Crystal  Symmetry  Method  Density of states at the Fermi level [per eV per atom]
intermetallic GaSn  Cmcm, No. 63  r2SCAN  0.44